Mo-site Lu in free-standing 2H-MoS₂ single layer by rev-vdW-DF2 (remark: a lower bound, as the guest's own compounds aren't counted; not checked against measurements) → formation energy of the neutral defect (Mo-rich, Lu from hcp Lu) 0.97 eV, formation energy of the neutral defect (S-rich, Lu from hcp Lu) -1.70 eV